Simulation summary

| Compound | Space group | Theory | Computed band gap [eV] |
|---|---|---|---|
| GaZnAu4Sc2 | P4/mmm | WC | 0.00 |